At the r²SCAN+rVV10 level, Cs2SnSb in Pmc21 shows an energy of formation of -0.57 eV per atom. According to r²SCAN+rVV10, Y8SnBi5 in I-4 has an energy of formation of -0.96 eV per atom. At the r2SCAN level, Mg2Ni6BC in Fm-3m shows an energy of formation of -0.17 eV per atom. According to r2SCAN, Hf6N in P-31c has an energy of formation of -0.61 eV per atom. At the r2SCAN level, Nb2VSi2 in P4/mbm shows an energy of formation of -0.67 eV per atom. According to r2SCAN, MoCr4Ga in F-43m has an energy of formation of 0.22 eV per atom. According to r²SCAN+U, Ga2VMoO6 in C2/c has an energy of formation of -2.12 eV per atom. According to r2SCAN, Mg2MnPd6 in P42/mnm has an energy of formation of -0.52 eV per atom. At the r²SCAN+rVV10 level, Sr5AuAs2O in Cmc21 shows an energy of formation of -1.53 eV per atom. According to r²SCAN+rVV10, BaSrPdAl in R3m has an energy of formation of -0.45 eV per atom. At the r2SCAN level, Pb2PtO6 in Pnnm shows an energy of formation of -0.87 eV per atom. According to r2SCAN, Mn3Pt12Al in P4/mmm has an energy of formation of -0.56 eV per atom. At the r²SCAN+rVV10 level, Ba3YTe4 in P2/c shows an energy of formation of -1.93 eV per atom. At the r2SCAN level, La6GaSn2 in P-62m shows an energy of formation of -0.68 eV per atom. According to r²SCAN+rVV10, Sr3Sc2Bi4 in C2/m has an energy of formation of -0.93 eV per atom. According to r²SCAN+rVV10, TlAgUSe4 in P-1 has an energy of formation of -0.77 eV per atom. According to r2SCAN, EuHfO3Cl in C2/m has an energy of formation of -3.32 eV per atom. According to r²SCAN+rVV10, GeBr2 in Cmce has an energy of formation of -0.54 eV per atom. According to r2SCAN, HoVB4 in Pbam has an energy of formation of -0.80 eV per atom. According to r2SCAN, Sr5Ag2F12 in C2/m has an energy of formation of -3.49 eV per atom. At the r²SCAN+U level, Rb2FeCrF6 in I4/mmm shows an energy of formation of -2.83 eV per atom. According to r2SCAN, Ta2PdAl3 in P63/mmc has an energy of formation of -0.58 eV per atom. According to r2SCAN, SrNiPdGa5 in Imm2 has an energy of formation of -0.51 eV per atom. According to r²SCAN+U, Sr3Fe2NbO9 in P-3m1 has an energy of formation of -2.70 eV per atom.